crystal, space group, system, method, remark, mean electron mass [m_e], measured
tetragonal Sr2SnZrS2O4, I4/m, -, DFT (r2SCAN), -, 0.39, -
Zr2TiGeO8, Cm, at 15 GPa, DFT-PBEsol, doubtful, 2.09, -
ZrPtS2Se2, -, "two-dimensional (2D) nanosheet, +3.2% biaxial strain in its plane", DFT (r2SCAN), "doubtful: the k-points may have missed a band edge, or a crossing of bands", 0.43, -
orthorhombic BaSrZr2O6, Cmcm, "+1.6% biaxial strain in the (001) plane, other dimensions held", DFT-PBE, -, 0.62, -
orthorhombic TiGe3O8, Immm, -, MS2, doubtful, 0.55, -
orthorhombic CuGaAsCl, I212121, -1.6% biaxial strain in the (100) plane, DFT-PBE, doubtful: the gap is so narrow that the bands may be inverted, 0.09, -
monoclinic Tl2Y2S3O, Pm, -, DFT (r2SCAN), -, 0.65, -
rhombohedral PbSi4C5, R3m, +2.4% biaxial strain in the (0001) plane, PBE+D3, -, 0.30, -
Be3MgO4, Pm, -, rSCAN, -, 0.51, -
tetragonal Cd5S2SeTe2, I-4m2, -, DFT-PBE, -, 0.06, -
Ga2InP3, P3m1, -0.75% biaxial strain in the (0001) plane, optB88-vdW, -, 0.08, -
monoclinic KNaH2Te2, Pm, "+3.6% uniaxial strain along [010], other dimensions held", PBE+D3, -, 0.31, -
orthorhombic Al4PAs2Sb, Amm2, -, DFT-PBE, -, 0.29, -
NaLiH2, P4/mmm, +2% biaxial strain in the (001) plane, DFT-PBE, -, 0.47, -
monoclinic RbLaAl2As2, Pm, -, DFT-PBE, doubtful: the gap is so narrow that the bands may be inverted, 0.28, -
cubic SbF3, Fm-3m, -, DFT-PBEsol, -, 0.50, -
cubic ZrO2, Fm-3m, on the lattice of CeO2, r2SCAN+rVV10, -, 1.11, -
tetragonal HfTiSnSiO8, I-4m2, at 12 GPa, DFT-PBEsol, -, 1.97, -
orthorhombic YTaO4, Cmmm, -, DFT-PBEsol, doubtful, 0.83, -
tetragonal GaBP2, P-4m2, -, PW91, -, 0.26, -
Fe2TiO5, Cmc21, "+3% uniaxial strain along [100], other dimensions held", DFT-PBE, -, 2.32, -
CuGaS2, P63/mmc, -, DFT-PBEsol, -, 0.29, CuGaS2 (I-42d): electron mass 0.13 m_e (phase-shift-difference)
In6TeS5, -, "two-dimensional (2D) nanosheet, +0.75% uniaxial strain along a shortest lattice vector", DFT-PBEsol, -, 0.22, -
rhombohedral BaSnF6, R-3, -0.75% biaxial strain in the (0001) plane, mBJ, -, 0.95, -